intermetallic Ca4Ag2Sn (space group R-3m, no. 166) by r2SCAN -> ΔE_f -0.40 eV atom⁻¹
TlErSe2 (space group R-3m) by r²SCAN+rVV10 -> 11 component of the elastic stiffness tensor in Voigt notation 86.6 GPa, 12 component of the elastic stiffness tensor in Voigt notation 23.7 GPa, 13 component of the elastic stiffness tensor in Voigt notation 31.4 GPa, 33 component of the elastic stiffness tensor in Voigt notation 83.1 GPa, 44 component of the elastic stiffness tensor in Voigt notation 31.2 GPa, 14 component of the elastic stiffness tensor in Voigt notation 12.6 GPa
fcc elemental lead by r2SCAN -> bulk elastic modulus 44 GPa [experiment: bulk modulus = 43 GPa (300 K)]
La3YO6 (space group R-3) by r²SCAN shifted to the HSE06 gap -> photon energy at which the direct absorption coefficient reaches 1 μm⁻¹ 5.70 eV, theoretical blueshift of the absorption onset from the bandgap 0.32 eV, photon energy at which the direct absorption coefficient reaches 10 μm⁻¹ 6.19 eV, linear absorption coefficient (direct transitions, 589 nm) 0.00 per μm, ideal solar conversion efficiency of a 0.5 micron thick PV cell without phonon-assisted absorption 0.0 %
MnRu2 (space group Cmcm) by r2SCAN -> average Mn Bader charge 0.57 e, average Ru Bader charge -0.28 e
AuAlTe2 (gold aluminum telluride) (space group P1, no. 1) by r²SCAN+rVV10 -> cell volume per atom 30.6 Å3/atom
Na2Mg2WO6 (space group C2/m) by r2SCAN -> electron effective mass at 2° from the normal to the ab plane 9.5 mₑ, effective mass of electrons in the plane perpendicular to that direction 1.6 mₑ
SrGaSi (strontium gallium silicide) (space group Pmmm, no. 47) by r2SCAN -> Ga 4s orbital occupancy per atom 1.1, mean energy of the filled gallium 4s states measured from the Fermi level -7.54 eV, Ga 4p orbital occupancy per atom 2.7, mean energy of the filled gallium 4p states measured from the Fermi level -3.07 eV, Si 3p orbital occupancy per atom 3.3, mean energy of the filled silicon 3p states measured from the Fermi level -3.37 eV
intermetallic TaZn3 (space group Pm-3m, no. 221) by r2SCAN -> bulk elastic modulus 146 GPa
MnRb2SbF6 (space group I4/mmm, no. 139) by HSE06 -> theoretical bandgap energy 2.19 eV
CaPdScO4 (space group C2/c) by HSE06 -> theoretical minimum vertical gap between the valence and conduction bands 2.24 eV
V2SiTe4 (space group P21/c, no. 14) by r2SCAN -> Curie temperature 295 K, T_MF 927 K, Weiss temperature -974 K, magnon energy bandwidth 373 meV
intermetallic Sc4PdAg (space group F-43m, no. 216) by r2SCAN -> real permittivity ε′ at 633 nm -0.41, ε″(633 nm) 23
LaIr3 (space group R-3m) by r2SCAN -> La 5d orbital occupancy per atom 2.2, mean energy of the filled lanthanum 5d states measured from the Fermi level -2.95 eV, La 4f orbital occupancy per atom 0.2, mean energy of the filled lanthanum 4f states measured from the Fermi level -1.88 eV, Ir 5d orbital occupancy per atom 7.9, mean energy of the filled iridium 5d states measured from the Fermi level -2.94 eV
BaH2 (space group P63/mmc) by r2SCAN -> bulk/shear modulus ratio 1.61, longitudinal speed of sound 3.69 km s⁻¹, transverse sound velocity 2.15 km s⁻¹, Debye sound velocity v_D 2.38 km s⁻¹, Θ_D 276 K, minimum lattice thermal conductivity 0.67 W/m·K
TlSn2MoF8 (thallium tin molybdenum fluoride) (space group P-1, no. 2) by HSE06 -> maximum absolute site-projected moment within Mo spheres 1.76 Bohr magnetons
Y2NiIr4P3 (yttrium nickel iridium phosphide) (space group P-4m2, no. 115) by r2SCAN -> 4d-projected local density of states at the Fermi level per eV per yttrium atom 0.25, 3d-projected local density of states at the Fermi level per eV per nickel atom 0.73, 5d-projected local density of states at the Fermi level per eV per iridium atom 0.26, 3p-projected local density of states at the Fermi level per eV per phosphorus atom 0.11
intermetallic Cu2Ag5 (space group C2/m, no. 12) by r2SCAN -> bare intraband plasma frequency ħω_p 8.53 eV, minimum principal-axis bare plasma energy ħω_p,min 8.36 eV, LSPR quality factor −ε′/ε″ (λ = 633 nm) 5.6, total solar absorptance of an opaque surface 14 %, luminous transmittance of a 10 nm thick film 54 %, hyperbolic spectral bandwidth Δ(ħω) 0.00 eV
TaNbGaC (tantalum niobium gallium carbide) (space group P-6m2, no. 187) by r2SCAN -> mean imaginary dielectric constant ε₂ due to interband transitions at wavelengths of 800 to 2500 nm 24
intermetallic ZrPt9In2 (space group P4/mmm, no. 123) by r2SCAN -> reflectivity at 450 nm 63 %, reflectivity at 550 nm 62 %, reflectivity at 633 nm 63 %, reflectivity at 650 nm 62 %
Ca2Ag17 (space group R-3m) by r2SCAN -> ΔE_f -0.09 eV atom⁻¹
intermetallic IrAu2Sn4 (space group C2/m, no. 12) by r2SCAN -> Ir 5d orbital occupancy per atom 8.2, mean energy of the filled iridium 5d states measured from the Fermi level -2.80 eV, Au 5d orbital occupancy per atom 9.6, mean energy of the filled gold 5d states measured from the Fermi level -5.11 eV, Sn 5s orbital occupancy per atom 1.6, mean energy of the filled tin 5s states measured from the Fermi level -7.25 eV
MgPdSn (space group F-43m) by r2SCAN -> λ_dip (reflectance) 440 nm, reflectance at the dip 12 %
AlTa3N4 (space group Pm-3m) by r2SCAN -> real permittivity ε′ at 633 nm -26, ε″(633 nm) 5.1
KBaYB2O6 (space group R3m, no. 160) by r²SCAN shifted to the HSE06 gap -> photon energy at which the direct absorption coefficient reaches 1 μm⁻¹ 6.90 eV, theoretical blueshift of the absorption onset from the bandgap 1.11 eV, photon energy at which the direct absorption coefficient reaches 10 μm⁻¹ 7.40 eV, linear absorption coefficient (direct transitions, 589 nm) 0.00 per μm, ideal solar conversion efficiency of a 0.5 micron thick PV cell without phonon-assisted absorption 0.0 %
Na2AgMnF8 (sodium silver manganese fluoride) (space group Cmmm, no. 65) by r²SCAN+U -> effective mass of electrons 12.00 mₑ
AlCsSi3O8 (space group P-1, no. 2) by r²SCAN shifted to the HSE06 gap -> refractive index in the long-wavelength limit 1.54, electronic contribution to the dielectric constant 2.37, RI at 589 nm 1.55, optical birefringence (λ → ∞) 0.006, Δn at 589 nm 0.006, V-number 82
HoMn2Si2 (holmium manganese silicide) (space group I4/mmm, no. 139) by r2SCAN -> L* value 74, redness (a*) 3, b* coordinate in CIELAB colour space 0.00, C* (CIELAB color) 3
Sr2Cu4Ga3Ge (strontium copper gallium germanide) (space group P-4m2, no. 115) by r2SCAN -> abs(C_Q) for Ge 43.0 MHz, highest Ge NQR frequency 7.17 MHz
Zn4Te3Se (space group P-43m) by r²SCAN+rVV10 -> bulk/shear modulus ratio 2.12, longitudinal speed of sound 4.00 km s⁻¹, transverse sound velocity 2.15 km s⁻¹, Debye sound velocity v_D 2.40 km s⁻¹, Θ_D 239 K, minimum lattice thermal conductivity 0.52 W/m·K
ZrV2P (zirconium vanadium phosphide) (space group Cmcm, no. 63) by r2SCAN -> rigidity modulus 110 GPa, Young's modulus E 272 GPa, Poisson ratio (ν) 0.24, theoretical density 6.13 g/cm^3, bulk modulus of elasticity 175 GPa, A^U 0.04
C6H7Cl2N (space group P21/c, no. 14) by r²SCAN+rVV10 -> shortest H–N bond length 1.06 Å, shortest C–H bond length 1.08 Å, shortest C–N bond length 1.34 Å, shortest C–Cl bond length 1.81 Å, shortest H–Cl bond length 1.92 Å